Ba4As2O in I4mm was studied in DFT-PBEsol, where its E_form equals -1.57 eV atom⁻¹.

Within DFT-HSE06, Ni₂Fe in No. 189 (remark: doubtful: it includes the strain energy of another functional's geometry) is found to have an E_form of -0.09 eV atom⁻¹.

Ir8Mg5CdSi2 in Amm2 was studied in DFT-r2SCAN, where its E_form equals -0.44 eV atom⁻¹.

Within MACE-MPA-0 (machine-learned potential), Ni₄Ca₃Si₄N₃ in No. 139 is found to have an E_form of -0.85 eV atom⁻¹.

Within DFT (LDA), Ni₂Co₃Rh₂Ir in No. 12 (remark: doubtful: it includes the strain energy of another functional's geometry) is found to have an E_form of 0.12 eV atom⁻¹.

Within DFT-HSE06, PtMoTiTa in No. 139 is found to have an E_form of -0.60 eV atom⁻¹.

K2Sn4Se5S3 in P1 was studied in DFT-r2SCAN, where its E_form equals -0.73 eV atom⁻¹.

LaYAuZn in P4mm was studied in DFT-PBEsol, where its E_form equals -0.56 eV atom⁻¹.